Computed values

[DFT-r2SCAN] PuGa6 (P4/nbm, No. 125) (remark: not the ground state): density of states N(E) averaged over approximately E_F ± 0.4 eV = 0.645 states/eV per atom, spin polarization around the Fermi energy = 60.70 %, maximum local spin moment = 5.190 Bohr magnetons
[DFT-r2SCAN] ZrNbCu2Si4 (P4mm), neutral Cu-on-Si antisite (next to 4 Cu and 4 Zr), 32-atom cell: average outward displacement of the defect's nearest neighbors = 0.018 Å, displacement d_max of the most displaced host atom = 0.052 Å
[PET-OMat-S (machine-learned potential)] Ba2La2SbAs (Cmcm): Hill shear modulus = 15.30 GPa, Hill Young's modulus E_H = 39.18 GPa, ω_max(Γ) of the simulation cell = 115.9 cm^-1, enthalpy of mixing ΔH_mix from the I4/mmm end members BaLaSb and BaLaAs = 11.75 meV per atom, polycrystalline Poisson's ratio ν (Hill average) = 0.280, longitudinal wave velocity of the polycrystalline aggregate = 2.977 km s⁻¹
[DFT-HSE06] MgLa2P2(100) (P4/mbm, No. 127), thickness t = 11.5 Å (remark: doubtful: it includes the strain energy of another functional's geometry): surface energy γ = 1.5 J/m²